crystal	case	method	remark	Ea (from the adsorbed state) [eV]	transition state energy ETS referenced to the non-interacting reactants [eV]	reverse energy barrier from the product state before desorption [eV]	largest energy rise from any state to any later state along the reaction coordinate, including product desorption [eV]
(101)-oriented alpha-cristobalite SiO2 with a silanol number of 4.9 OH/nm2 (all single silanols)	reaction O-Si(NCO)3* + NH3 → O-Si(NCO)2(NH2)* + HNCO (co-reactant's ligand exchange; following O-H* + Si(NCO)4 → O-Si(NCO)3* + HNCO; the grafted Si is bonded to one O of the surface), simulation cell of area 1.63 nm²	HSE06-D3(BJ)//r2SCAN+rVV10	r2SCAN+rVV10 missed its lab check on barriers; other bonds change too; the reference surface relaxed to a lower form	1.07	0.36	0.69	1.07